DFT results

Task: estimate the DFT-r2SCAN result for hexagonal Zr3Ti2Ir3 (P6_3/mcm).
Answer: calculated bandgap 0.00 eV

Q: What does DFT-HSE06 give for monoclinic GaTe (C2/m)?
A: The calculated bandgap is 1.68 eV.
When it is measured, the band gap is 1.8 eV (monoclinic, direct).

Q: What does DFT-HSE06 give for trigonal RbGaUBr6 (P-31c)?
A: The calculated bandgap is 2.62 eV.

Task: estimate the DFT-HSE06 result for Tutton salt K2Ni(SeO4)2·6H2O.
Answer: calculated bandgap 5.52 eV

Task: estimate the DFT-HSE06 result for monoclinic Na2NpO2Cl4 (C2/m).
Answer: calculated bandgap 3.40 eV

Q: What does DFT-HSE06 give for orthorhombic RbBiNb2O7 (Pmc2_1)?
A: The calculated bandgap is 3.89 eV.

Q: What does DFT-r2SCAN give for hexagonal Mn4ZnGaN2 (P-6m2)?
A: The calculated bandgap is 0.00 eV.

Q: What does DFT-r2SCAN give for monoclinic WO2(SeO3) (Cc)?
A: The calculated bandgap is 2.78 eV.

Q: What does DFT-HSE06 give for BaCeBS4 (P21/m)?
A: The calculated bandgap is 2.99 eV.

Q: What does DFT-r2SCAN give for cubic TiMnRhSi (F-43m)?
A: The calculated bandgap is 0.62 eV.

Q: What does DFT-HSE06 give for monoclinic Sc6SiSe2S3 (C2/m)?
A: The calculated bandgap is 0.00 eV.

Task: estimate the DFT-HSE06 result for orthorhombic CsPtUSe3 (Cmcm).
Answer: calculated bandgap 0.00 eV